Simulation summary

| Crystal | Case | Theory | Remark | C_Q (e²qQ/h) of ¹⁷O [MHz] | EFG asymmetry parameter η |
|---|---|---|---|---|---|
| InGaZnO₄ quenched into the amorphous state at 3 K ps⁻¹ | O atom (bonded to 1 In, 1 Ga and 1 Zn; 3.05 Å from the defect) at an O vacancy with one H 2.4 Å away (charge -1; as H on metal; the missing O was bonded to 2 Ga and 1 Zn; the metals nearest to the vacant site are Zn at 1.4 Å, Ga at 1.4 Å, Ga at 2.0 Å, Zn at 3.4 Å and Zn at 3.7 Å) | DFT-r2SCAN | such values missed their lab check; a learned potential made the glass; it may ionize in a larger cell; metals trap two of the electrons, and in HSE06 such forms are almost never as stable as charge +1 | 3.38 | 0.62 |